DFT results

PET-OMat-S (machine-learned potential) run on AgCuCoSn (Pmmm, No. 47) (remark: without LO-TO splitting) finished: ω_max(Γ) = 200 cm^-1
PET-MAD-S 1.6 (machine-learned potential) run on Ti5Al (Cmmm), -1.6% biaxial strain in the (001) plane finished: strain-induced change in total energy = 3.482 meV per atom, average in-plane stress (σxx + σyy)/2 (tensile > 0) = -1.982 GPa
PBEsol run on K₂Ti₄O₉ (C2/m, No. 12), -1.2% uniaxial strain along [010] (remark: doubtful: the k-points may have missed a band edge, or a crossing of bands) finished: electron effective mass m* = 2.34 m0
LDA run on ScAl3N4 (R3m), -0.75% biaxial strain in the (11-20) plane finished: directionally averaged hole effective mass (harmonic mean) = 1.087 m0